Simulation summary

dimerized Si(100)-(2×1) surface saturated with one H atom per dimer atom, reaction Si-H* + MoOF4 → Si-(MoOF4·H)*, A = 1.18 nm² per cell by r²SCAN+rVV10 (remark: this method missed its lab check on barriers; an electron probably moves on adsorption) => energy barrier with respect to the adsorbed state 1.13 eV
orthorhombic antipolar Hf<sub>0.5</sub>Zr<sub>0.5</sub>O<sub>2</sub> (space group No. 61, Pbca) containing gallium on 6.25% of its cation sites and charge-balancing oxygen vacancies on 1.56% of its O sites, polar-phase (111) in-plane lattice, ε<sub>∥</sub> = +2%, this phase in its lowest-energy epitaxial orientation, single quasirandom Hf<sub>15</sub>Zr<sub>15</sub>Ga<sub>2</sub>O<sub>63</sub> supercell by r²SCAN+rVV10 => V/N<sub>cation</sub> 33.85 Å^3, mean biaxial stress (tension positive) 6.9 GPa
a 6-atom Al cluster on Ag(111), unreacted with the surface by GGA-PBEsol (remark: the same calculation in r2SCAN+rVV10 missed its lab check) => energy of the heaped or upright form less the flat-lying form 0.60 eV
β-Si<sub>3</sub>N<sub>4</sub>(0001) with 6.0 NH<sub>2</sub>/nm² and 6.0 NH/nm², band of the Si-N stretch of NH2 bonded to Si (mixed with the motion of the slab's own bonds; one mode per cell) at the reacting site before the step N-H* + SiH3(NiPr2) → N-SiH3* + HNiPr2, in-plane cell area of 1.5 nm² by rev-vdW-DF2 (remark: not checked against measurements) => IR intensity per cell with the field normal to the surface 16 km/mol